Simulation summary

MgInFeCl₆ (P312, trigonal)
functional: MACE-MPA-0 (machine-learned potential)
Hill shear modulus: 10.38 GPa
isotropic Young's modulus in the Voigt–Reuss–Hill (VRH) scheme: 21.62 GPa
elastic modulus C11: 32.98 GPa
elastic modulus C12: 8.50 GPa
elastic modulus C13: -2.41 GPa
elastic modulus C33: 11.56 GPa

FeB (iron monoboride) (P-6m2, hexagonal), ε_[1-100] = +1.5%, uniaxial
functional: HSE12s
calculated bandgap energy: 0.00 eV
experiment: unstrained FeB (Pnma): band gap = 0 eV (a metal, no gap)

BaIr₂Sn₅ (Immm, orthorhombic)
functional: MACE-MPA-0 (machine-learned potential)
enthalpy of formation: -0.34 eV/atom

C6HF5O (Cc), -1% uniaxial strain along [100]
functional: r2SCAN+D3(BJ)
electron effective mass: 0.65 m₀